Q: What does GGA-PBEsol give for a 6-atom Ni cluster on bare Ta-terminated θ-TaN(0001) (prior to any reaction with the substrate) (remark: the same calculation in r2SCAN+rVV10 missed its lab check)?
A: The energy of the heaped or upright form less the flat-lying form is 2.07 eV.

Q: What does RPA@PBEsol//r²SCAN+rVV10 give for a 6-atom Au cluster on monolayer MoS2 (unreacted with the surface) (remark: the flat form isn't level; not checked against measurements; its convergence wasn't tested)?
A: The energy of the heaped or upright form less the flat-lying form is -0.16 eV.